{"compound": "Zn2PtAg", "space_group": "Pmmm", "method": "DFT-PBEsol", "ΔE_f [eV per atom]": -0.31}
{"compound": "Zr2TaN3", "space_group": "Immm", "method": "DFT (LDA)", "remark": "doubtful: it includes the strain energy of another functional's geometry", "ΔE_f [eV per atom]": -1.89}